L12 CrPt3 (Pm-3m), Au substituting for Cr, 25% Au by HSE06 -> density of electronic states g(E) within roughly 0.4 eV on either side of the Fermi level 0.660 states/eV per atom, spin polarization near E<sub>F</sub> 21.32 %, net spin magnetisation per cell 12.73 μB, highest spin magnetic moment among all atomic sites 3.359 μB
Cu3Au-type Ni<sub>3</sub>Sn by HSE06 -> density of electronic states g(E) within roughly 0.4 eV on either side of the Fermi level 0.532 states/eV per atom
C38-type manganese aluminum germanide, Pb<sub>Ge</sub> defect, 1 out of 8 by r2SCAN+rVV10 -> density of electronic states g(E) within roughly 0.4 eV on either side of the Fermi level 0.371 states/eV per atom, spin polarization near E<sub>F</sub> 23.66 %, net spin magnetisation per cell 19.3 μB, highest spin magnetic moment among all atomic sites 2.808 μB
Zr3TiTa6Si8 (P1) by r2SCAN -> density of electronic states g(E) within roughly 0.4 eV on either side of the Fermi level 0.347 states/eV per atom, ΔE<sub>mix</sub> vs. P21/c Ti<sub>2</sub>Ta<sub>3</sub>Si<sub>4</sub> and P21/c Zr<sub>2</sub>Ta<sub>3</sub>Si<sub>4</sub> 2.747 meV atom⁻¹
strontium palladium silicide (Sr<sub>3</sub>Pd<sub>7</sub>Si<sub>2</sub>) (C2/m), Ga<sub>Si</sub> defect, 1 out of 6 by r2SCAN -> density of electronic states g(E) within roughly 0.4 eV on either side of the Fermi level 0.373 states/eV per atom
C<sub>3</sub>GaTi<sub>4</sub> MAX phase by vdW-DF2 -> density of electronic states g(E) within roughly 0.4 eV on either side of the Fermi level 0.281 states/eV per atom
MnAl (manganese aluminum) (P4/mmm), Ga<sub>Al</sub> defect, x_Ga = 10% by r2SCAN -> density of electronic states g(E) within roughly 0.4 eV on either side of the Fermi level 0.480 states/eV per atom, spin polarization near E<sub>F</sub> -41.61 %, net spin magnetisation per cell 25.39 μB, highest spin magnetic moment among all atomic sites 2.602 μB
L12 Rh<sub>3</sub>Ta, Bi<sub>Ta</sub> defect, 1 out of 8 by rMS-RPBEl -> density of electronic states g(E) within roughly 0.4 eV on either side of the Fermi level 0.556 states/eV per atom
C<sub>2</sub>GeSi<sub>13</sub> (Cm), Ga<sub>Si</sub> defect (site 1 of 10), 1 out of 26 by MGGAC -> density of electronic states g(E) within roughly 0.4 eV on either side of the Fermi level 0.101 states/eV per atom
intermetallic Pt<sub>3</sub>Cu<sub>5</sub> (R-3m) by r2SCAN+D3(BJ) -> density of electronic states g(E) within roughly 0.4 eV on either side of the Fermi level 0.479 states/eV per atom
ZrMoCN (P3) by PBEsol -> density of electronic states g(E) within roughly 0.4 eV on either side of the Fermi level 0.471 states/eV per atom
iridium rhodium zinc silicide (IrRhZnSi) (F-43m) by PBEsol -> density of electronic states g(E) within roughly 0.4 eV on either side of the Fermi level 0.459 states/eV per atom
iron cobalt boride (Fe<sub>5</sub>Co<sub>3</sub>B<sub>4</sub>) (Cm) by r2SCAN+rVV10 -> density of electronic states g(E) within roughly 0.4 eV on either side of the Fermi level 0.520 states/eV per atom, spin polarization near E<sub>F</sub> -52.26 %, highest spin magnetic moment among all atomic sites 2.666 μB
gamma-TiAl (P4/mmm), Fe substituting for Al, 6.25% Fe by r2SCAN (remark: doubtful: the cells may be in different spin or electronic states, so their differences needn't come from the stated change) -> density of electronic states g(E) within roughly 0.4 eV on either side of the Fermi level 0.796 states/eV per atom
Ca2CoMoO6 (I4/m, tetragonal) by MS-PBEl -> density of electronic states g(E) within roughly 0.4 eV on either side of the Fermi level 0.118 states/eV per atom, spin polarization near E<sub>F</sub> 90.65 %, highest spin magnetic moment among all atomic sites 0.918 μB
AmOCl (americium oxychloride) (P4/nmm) by HSE06 (remark: doubtful) -> density of electronic states g(E) within roughly 0.4 eV on either side of the Fermi level 0.000 states/eV per atom
intermetallic V<sub>4</sub>W<sub>5</sub> (I4/mmm), Ti<sub>V</sub> defect, x_Ti = 12.5% by HSE06 -> density of electronic states g(E) within roughly 0.4 eV on either side of the Fermi level 0.670 states/eV per atom
Zr4CO (Pnc2), neutral C vacancy, 24-atom cell by r2SCAN -> density of electronic states g(E) within roughly 0.4 eV on either side of the Fermi level 0.663 states/eV per atom
strontium rhodium arsenide (SrRh<sub>2</sub>As<sub>2</sub>) (I4/mmm), Sb<sub>As</sub> defect, 1 out of 10 by r2SCAN+rVV10 -> density of electronic states g(E) within roughly 0.4 eV on either side of the Fermi level 0.652 states/eV per atom
intermetallic Zr<sub>5</sub>Cu<sub>3</sub> (P4/mmm), O<sub>i</sub> (q = 0) defect, 32-atom supercell by PBEsol -> density of electronic states g(E) within roughly 0.4 eV on either side of the Fermi level 0.843 states/eV per atom
Sc2Ir3Sn2 (R3m), neutral Sc-on-Sn antisite (7-fold site), 28-atom cell by r2SCAN -> density of electronic states g(E) within roughly 0.4 eV on either side of the Fermi level 0.418 states/eV per atom
intermetallic IrCuAl<sub>6</sub> (P4/mmm), Mn<sub>Cu</sub> defect, 1 out of 4 by PBEsol -> density of electronic states g(E) within roughly 0.4 eV on either side of the Fermi level 0.415 states/eV per atom, spin polarization near E<sub>F</sub> -5.82 %, highest spin magnetic moment among all atomic sites 0.886 μB
nickel palladium platinum germanide (NiPdPt<sub>6</sub>Ge<sub>4</sub>) (Pm) by SOGGA (remark: doubtful: it relaxed to a cell whose proportions differ from the given one's by over 8%) -> density of electronic states g(E) within roughly 0.4 eV on either side of the Fermi level 0.350 states/eV per atom, ΔE<sub>mix</sub> vs. Pmc21 PdPt<sub>3</sub>Ge<sub>2</sub> and Pmc21 NiPt<sub>3</sub>Ge<sub>2</sub> 3.728 meV atom⁻¹
yttrium niobium nitride (YNbN<sub>2</sub>) (P6<sub>3</sub>/mmc), vanadium incorporated on the Nb sublattice, 1 out of 8 by r2SCAN+SOC (remark: doubtful: the average over energy may be far from the value at the Fermi level itself, and can even change the other way) -> density of electronic states g(E) within roughly 0.4 eV on either side of the Fermi level 0.039 states/eV per atom
Ge<sub>2</sub>Nb<sub>2</sub>SiTi<sub>3</sub>Zr (Amm2) by LDA -> density of electronic states g(E) within roughly 0.4 eV on either side of the Fermi level 0.569 states/eV per atom
intermetallic La<sub>4</sub>Ni<sub>3</sub>Pb<sub>4</sub> (R3), Ni<sub>Pb</sub> (q = 0) defect (7-fold site), 33-atom supercell by SG4 -> density of electronic states g(E) within roughly 0.4 eV on either side of the Fermi level 0.782 states/eV per atom
MgPtAgGa (F-43m), In substituting for Mg, 1 in 8 by r2SCAN -> density of electronic states g(E) within roughly 0.4 eV on either side of the Fermi level 0.305 states/eV per atom
intermetallic MgSn<sub>2</sub> (R32), Zn<sub>Mg</sub> defect, 1 out of 8 by LDA (remark: doubtful) -> density of electronic states g(E) within roughly 0.4 eV on either side of the Fermi level 0.413 states/eV per atom
strontium palladium indium germanide (Sr<sub>2</sub>Pd<sub>3</sub>InGe<sub>4</sub>) (C222), Sb<sub>Ge</sub> defect (site 2 of 3), 1 out of 12 by r2SCAN -> density of electronic states g(E) within roughly 0.4 eV on either side of the Fermi level 0.400 states/eV per atom
tantalum boride (Ta<sub>3</sub>B<sub>2</sub>) (P4/mbm), Hf<sub>Ta</sub> defect (12-fold site), 1 out of 24 by PBEsol (remark: doubtful: the average over energy may be far from the value at the Fermi level itself, and can even change the other way) -> density of electronic states g(E) within roughly 0.4 eV on either side of the Fermi level 0.313 states/eV per atom
L12 Fe<sub>3</sub>Pt (Pm-3m), Ni<sub>Fe</sub> defect, 1 out of 24 by HISS (remark: doubtful: the cell isn't fully relaxed) -> density of electronic states g(E) within roughly 0.4 eV on either side of the Fermi level 0.324 states/eV per atom, spin polarization near E<sub>F</sub> -43.00 %, net spin magnetisation per cell 76.3 μB, highest spin magnetic moment among all atomic sites 3.458 μB
intermetallic Mg<sub>4</sub>Au<sub>3</sub>In (R-3m), Mn<sub>Mg</sub> defect (next to 5 Au, 3 In and 6 Mg), x_Mn = 6.25% by PBEsol -> density of electronic states g(E) within roughly 0.4 eV on either side of the Fermi level 0.311 states/eV per atom, spin polarization near E<sub>F</sub> -11.51 %, net spin magnetisation per cell 3.449 μB, highest spin magnetic moment among all atomic sites 3.648 μB